Computed values

crystal & symmetry & case & theory & remark & substitution energy [eV] \\
\hline
cadmium diarsenide & I4122, tetragonal & Pt dopant on a Cd site, 1 of 8 replaced & LAK & doubtful: it includes the strain energy of another functional's geometry & 0.8 \\
Mg3TiNi4 & P4/mmm & Ag substituting for Ni (9-fold site), 1 in 16 & r2SCAN+rVV10 & - & 0.9 \\
Hg2SiS4 & I-4 & Al substituting for Hg (site 2 of 2), 1 in 10 & r2SCAN+D4 & - & -1.2 \\
lithium titanium pyrophosphate & P21, monoclinic & As dopant on a P site (site 2 of 2), 1 of 8 replaced & HSE06 hybrid DFT & doubtful: it includes the strain energy of another functional's geometry & 4.4 \\
Cd2Zn4S3Se3 & Pm, monoclinic & I dopant on a Se site (site 2 of 3), 1 of 6 replaced & DFT-LDA & doubtful: it includes the strain energy of another functional's geometry & 1.3 \\
In3GaP4 & P-4m2 & B substituting for Ga, 1 in 4 & DFT-LDA & doubtful: it includes the strain energy of another functional's geometry & 1.7 \\
ordered Mg0.25Cd0.25Hg0.5Te & I-42m, tetragonal & Zn dopant on a Hg site, 1 of 8 replaced & HSE06 hybrid DFT & doubtful: it includes the strain energy of another functional's geometry & -0.6 \\
palmierite-type Ba3Nb2O8 & R-3m, rhombohedral & Sn dopant on a Nb site, 1 of 4 replaced & LAK & doubtful: it includes the strain energy of another functional's geometry & 6.9 \\
MgCuSnS4 & Imma, orthorhombic & Bi dopant on a Mg site, 1 of 4 replaced & mBEEF & doubtful: it includes the strain energy of another functional's geometry & 1.6 \\
CaMg2Pd9 & P4/mmm, tetragonal & In dopant on a Mg site, 1 of 4 replaced & r2SCAN meta-GGA & - & 0.0 \\
MgTiNi2Sb2 & I-42d, tetragonal & Co dopant on a Ni site, 1 of 8 replaced & HSE06 hybrid DFT & doubtful: it includes the strain energy of another functional's geometry & 1.1 \\
YZnSn & P63/mmc & Bi substituting for Sn, 1 in 12 & r2SCAN+SOC & - & 0.6 \\
Ta2W5 & R-3m & Hf substituting for W (next to 4 Ta and 4 W), 1 in 20 & r2SCAN+SOC & doubtful: it includes the strain energy of another functional's geometry & 0.8 \\
MgHfRhGa & F-43m, cubic & Zn dopant on a Ga site, 1 of 8 replaced & r2SCAN meta-GGA & - & 0.3 \\
Nb6IrSn & Pm-3, cubic & Ga dopant on a Sn site, 1 of 4 replaced & PET-OMat-S (machine-learned potential) & - & -0.3 \\
ZrIrRhIn & I-4m2 & Co substituting for Ir, 1 in 8 & HSE06 hybrid DFT & - & 1.8 \\